Computed values

crystal & case & theory & remark & conduction band minimum below the vacuum level [eV] \\
\hline
PtPdSe$_2$S$_2$ & freestanding sheet & DFT (r2SCAN) & doubtful & 4.44 \\
WSSe & freestanding sheet & DFT-PBEsol & doubtful & 3.97 \\